BeV2O6 in No. 5 by r2SCAN meta-GGA -> enthalpy of formation -2.59 eV/atom